Calculations on α-quartz SiO2(10-10) with 7.6 vicinal silanols per nm², after adsorbing 0.8 HCl per nm² (periodic surface cell, 1.31 nm² in area) with r2SCAN+rVV10 yield an avg. Bader partial charge, added Cl on 1 H of -0.44 e and a mean Cl-H bond length for added Cl bonded to 1 H of 1.335 Å.

With r2SCAN+rVV10, we obtain for rearranged fluorinated hex-La$_2$O$_3$(0001) carrying F and 0.8 adsorbed HF per nm² (periodic surface cell, 1.20 nm² in area) (remark: a rebuilt layer, which a real surface needn't reach) an average Bader charge of added F bonded to 4 La, at least one of which lies more than 0.6 Å above it of -0.81 e and a mean bond length d_F–La of an added F atom bound to 4 La with at least one of them over 0.6 Å higher than itself of 2.562 Å.

With r2SCAN+rVV10, we obtain for Cl-adsorbed diamond(100) (θ = 15.8 Cl/nm², clean starting surface: 2×1, symmetric dimers) (periodic surface cell, 1.01 nm² in area) (remark: a rebuilt layer, which a real surface needn't reach; r2SCAN+rVV10's magnetism here may be an artefact) an avg. Bader partial charge, added Cl on 1 C of -0.19 e and a mean Cl-C bond length for added Cl bonded to 1 C of 1.766 Å.

Calculations on initially bare Ge(100), with buckled dimers (p(2×2)), after adsorbing 9.4 I per nm² (1.28 nm² cell) with r2SCAN+rVV10 (remark: a rebuilt layer, which a real surface needn't reach) yield an avg. Bader partial charge, added I on 1 Ge of -0.31 e and a mean I-Ge bond length for added I bonded to 1 Ge of 2.564 Å.

Calculations on the InP(110) surface carrying 1.4 adsorbed nitrogen atoms per nm², with no adsorbates beforehand (periodic surface cell, 1.47 nm² in area) with r2SCAN+rVV10 (remark: a rebuilt layer, which a real surface needn't reach; this coverage is unstable against its neighbours, or a lower structure was missed) yield a mean Bader charge (added N bonded to 2 In and 1 P, with at least one of those over 0.6 Å above it) of -1.81 e, a mean N-In bond length (added N bonded to 2 In and 1 P, with at least one of those over 0.6 Å above it) of 2.198 Å and a mean N-P bond length (added N bonded to 2 In and 1 P, with at least one of those over 0.6 Å above it) of 1.617 Å.